Computed values

With r2SCAN, we obtain for CdK2SiTe4 (space group I-42m) a calculated bandgap of 1.43 eV.